formula; system; theory; remark; quadrupole coupling C_Q of ⁶⁷Zn [MHz]; field-gradient asymmetry η
amorphous InGaZnO4; "Zn atom (neighbours O at 1.90, 1.99, 1.99 and 2.00 Å; nearest metal Ga at 3.15 Å; 2.29 Å from the defect) at interstitial H (charge +1; as a hydroxyl; nearest metals Zn at 2.3 Å, Zn at 2.3 Å, Zn at 2.6 Å, Zn at 2.6 Å and In at 2.8 Å)"; HSE06 on r2SCAN geometries; "such values missed their lab check; a learned potential made the glass"; 28.0; 0.75